Computed values

Q: What does ωB97M-V with measured sublimation enthalpies give for the reaction Pt(CH2CHCH2)2(g) → Pt(s) + 7/4 CH2CCH2(g) + 3/4 CH4(g) (remark: this method missed its lab check)?
A: The reaction enthalpy at 298 K is 0.12 eV.

Q: What does G0W0@ωB97X-D3(BJ)//ωB97X-D3(BJ) give for gaseous GaH2(NH2) (name: amidodihydridogallium)?
A: The ionisation energy of occupied level 1, counted from the highest, degenerate levels grouped is 9.9 eV.

Q: What does HSE06 give for a near-interface V_Ga at HfO2/GaAs(110) (interface 2, lower (110) surface of GaAs adjoining HfO2: site 1.1 Å within GaAs, bonded to 3 As + 1 O) (remark: one site in one model; the defect moves or rebonds away from this site)?
A: The net spin moment, q = -1 is 0.00 μ_B and the minimum O-As distance across the vacancy (q = -1) is 3.39 Å.

Task: estimate the r²SCAN on r²SCAN+rVV10 geometries result for an N atom (in C16H41HfN4, which has no bond to the surface; bonded to H, 2 C and Hf) of reacted Hf(NEt2)4 (turned into C16H41HfN4 (with H from the slab, with no bond to the surface)) on H-covered Ru(0001) (θ = 1 ML, fcc sites) (coverage 0.63 × 10¹⁴ cm⁻²) (remark: other products may be lower; the hole is probably overscreened in this small cell).
Answer: N Bader charge (core-hole state, incl. hole charge) -1.24 e and number of electrons gained by the adsorbate on core-hole formation from Bader analysis, which overestimates the charge transfer 0.34

Task: estimate the PBEsol result for the band of the antisymmetric C-H stretch of CH3 bonded to N (mixed with the antisymmetric C-H stretch of CH3 bonded to C; the higher in wavenumber of 2 such; 2 modes per cell) at the reacting site after the step Si-H* + Mo(NtBu)2(NMe2)2 → Si-Mo(NtBu)2(NMe2)* + HNMe2 on Si(100)-(2×1), with one H on each dimer atom (1.2 nm² cell) (remark: not checked against measurements; the product may have lower forms).
Answer: infrared intensity I⊥ (per cell, field perpendicular to the surface plane) 1.2 km/mol

Q: What does r²SCAN with half a core hole give for an O atom (of a hydroxyl; neighbours Ga at 1.85 Å (which has 4 O), In at 2.20 Å (6 O); H at 1.003 Å; 1.0 Å from the defect) at interstitial H (charge +1; as a hydroxyl; nearest metals Ga at 2.4 Å, Ga at 2.5 Å, In at 2.6 Å, Ga at 2.9 Å and In at 3.3 Å) in amorphous indium gallium oxide with an atomic In:Ga ratio of 1:2 (remark: such values missed their lab check; a learned potential made the glass; includes a lasting rearrangement of the glass)?
A: The oxygen K-edge absorption threshold shift ΔE relative to the same atom in the absence of the defect is 0.81 eV and the O K-edge XANES centroid shift (same atom, with defect minus without) is 0.86 eV.

Task: estimate the rev-vdW-DF2 result for the band of the Ga-O stretch of OH bonded to Ga (mixed with the bend of OH bonded to two Zn; the lower in wavenumber of 2 such; 2 modes per cell) at the reacting site before the step O-H* + AlMe3 → O-AlMe2* + CH4 on a-InGaZnO4 terminated by OH at an areal density of 6.9 nm⁻² (1.2 nm² surface cell) (remark: not checked against measurements; one small patch, and a learned potential made the glass).
Answer: infrared intensity I⊥ (per cell, field perpendicular to the surface plane) 12 km/mol

Task: estimate the r2SCAN result for the magnesium-chlorine pair (Mg_Al–Cl_O) in α-alumina (q = 0) (remark: such values missed their lab check, which had only other elements).
Answer: initial-state Al 2p core-level shift ΔEB with respect to the perfect crystal for the atom at 2.3 Å from the defect centre 0.16 eV, initial-state Al 2p core-level shift ΔEB with respect to the perfect crystal for the atom at 2.4 Å from the defect centre 0.06 eV, initial-state Al 2p core-level shift ΔEB with respect to the perfect crystal for the atom at 3.0 Å from the defect centre 0.19 eV, initial-state Al 2p core-level shift ΔEB with respect to the perfect crystal for the atom at 3.4 Å from the defect centre -0.13 eV and initial-state Al 2p core-level shift ΔEB with respect to the perfect crystal for the atom at 4.4 Å from the defect centre -0.20 eV

Task: estimate the r²SCAN-D4/SMD//B3LYP-D4 result for the attack of aqueous OH⁻ on the SiGe cluster model Ge(SiH3)2(OH)-GeH3 with cleavage of the Ge–Ge bond (3 extra explicit H2O, [etchant] = 1 M, associative pathway) (remark: this method missed its lab check; the change with temperature is unreliable; ωB97M-V's barriers for Ge and SiGe are far above those from measured etch rates).
Answer: log10 of the per-bond transition state theory rate in s⁻¹ at 80 °C in 1 M etchant 1.1

Task: estimate the optB88-vdW//rev-vdW-DF2 result for the surface reaction SiH3N(CH3)2_ad → SiH2N(CH3)2_ad + H_ad on Si-terminated MoSi2(112) (tetragonal phase) in the presence of 8.1 coadsorbed Cl per nm² (supercell area of 1.24 nm²) (remark: the same calculation in rev-vdW-DF2 missed its lab check on clean surfaces' barriers; the layer has a lower arrangement that the search missed; the saddle has no imaginary mode on a rigid slab; the surface itself rearranges; may include a further rebuilding of the surface; it binds differently on the clean surface).
Answer: transition-state destabilisation relative to the clean surface, both energies referenced to the gas (positive = less stable) 1.62 eV

Task: estimate the r2SCAN result for Si-site V at the Si core of the 90° Lomer dislocation in SiC (silicon carbide) [F-43m] (Burgers vector 1/2⟨110⟩, line along ⟨110⟩, glide plane (001), core structure: 5/7 ring, one defect per 12.3 Å of line) (remark: this method missed its lab check in Si; the crystal between the cell's cores is strongly sheared).
Answer: dislocation binding energy for a Fermi level 0.34 eV above the valence band maximum, positive if attractive 0.67 eV and dislocation binding energy for a Fermi level 1.66 eV above the valence band maximum, positive if attractive 1.17 eV

Q: What does DD-r²SCAN give for technetium at the zirconium position in monoclinic zirconia (total spin moment of 2 μB in the -3 charge state and 1 μB in the -4 charge state, with a metastable structure in the -3 charge state) (remark: one charge is never the lowest (negative U))?
A: The offset ΔQ of the potential energy curve minima for charge states -3 and -4 is 7.98 amu^½ Å and the maximum ionic displacement between the -3 and -4 charge states is 0.93 Å.

Q: What does r2SCAN give for an O atom (bonded to 2 Ga; 3.08 Å from the defect) at an O vacancy (charge +2; the missing O was bonded to 2 In, 1 Ga and 1 Zn; nearest metals In at 2.3 Å, Zn at 2.3 Å, In at 2.9 Å, Ga at 2.9 Å and Ga at 3.4 Å) in amorphous multicomponent oxide with In, Ga and Zn cations in a mole ratio of 2:3:1 (remark: such values missed their lab check; a learned potential made the glass)?
A: The NQCC C_Q for ¹⁷O is -6.20 MHz and the η (EFG) is 0.34.

Task: estimate the r²SCAN+rVV10 result for the etch step (*N)2SiF2 + H2O(g) → (*N)SiF2(OH) + *NH (H2O breaking the Si-N back bond; once the site has reacted with 1 HF) on β-Si3N4(10-10) with a mixed termination of 4.5 NH2 nm⁻² and 4.5 NH nm⁻² (cell area 1.32 nm²) (remark: charges from the smooth valence density).
Answer: Bader charge on the reacting N in the TS -2.17 e, Bader charge on the reacting Si in the TS 3.16 e, Bader charge on the reacting O in the TS -1.39 e and Bader charge on the reacting H in the TS 0.56 e

Q: What does LAK on r²SCAN geometries give for a Zn atom (bonded to 3 O; to 4 O without the defect; 2.66 Å from the defect) at an O vacancy (charge +2; the missing O was bonded to 4 Zn; nearest metals Zn at 2.3 Å, Zn at 2.5 Å, Zn at 2.7 Å, Zn at 2.7 Å and Ga at 3.3 Å) in amorphous gallium zinc oxide with an atomic Ga:Zn ratio of 1:1 (remark: such values missed their lab check; a learned potential made the glass)?
A: The C_Q(⁶⁷Zn) is 44.3 MHz.

Q: What does r2SCAN give for polar orthorhombic (Pca21) Hf0.5Zr0.5O2 with Si on 3.12% of the cation sites and Ce on 3.12% of the cation sites (stress-free, one quasi-random Hf15Zr15SiCeO64 cell) (remark: not checked against measurements)?
A: The a is 5.267 Å, the b lattice parameter is 5.048 Å and the lattice parameter c is 5.090 Å.